First-principles data

| Formula | Space group | Theory | Remark | Result |
|---|---|---|---|---|
| AuAg₃Pt₂ | P-3m1, #164 | r2SCAN meta-GGA | metallic, and in good metals electrons carry most of the heat | B/G 3.39; longitudinal wave velocity 3.83 km s⁻¹; transverse wave speed c_T 1.76 km s⁻¹; average speed of sound 1.99 km s⁻¹; Debye temp. 233 K; minimum lattice contribution to the thermal conductivity 0.63 W/m·K |
| Mg2Zr3Rh3 | P63/mcm | r2SCAN meta-GGA | - | average QTAIM atomic volume of Mg 5.6 Å^3; average QTAIM atomic volume of Zr 16.3 Å^3; average QTAIM atomic volume of Rh 28.2 Å^3 |
| NpLaLi₂Te₄ | P2/m, #10 | r2SCAN+rVV10 | - | electron effective mass m_n* (density of states) 0.89 m_0; electron effective density of states (Nc) at 300 K 2.1e+19 cm⁻³; splitting between the lowest CB and the next like-spin CB 0.01 eV; hole mass 1.3 m_0; density-of-states mass m_d* for holes 1.6 m_0; valence-band effective DOS at 300 K 5.1e+19 cm⁻³ |
| NbMg₂AcN₄ | Pmn2₁, #31 | r2SCAN meta-GGA | - | electron effective mass m_n* (density of states) 0.60 m_0; electron effective density of states (Nc) at 300 K 1.2e+19 cm⁻³; energy separation between the two lowest conduction bands 0.69 eV; hole mass 1.8 m_0; density-of-states mass m_d* for holes 4.0 m_0; valence-band effective DOS at 300 K 2e+20 cm⁻³ |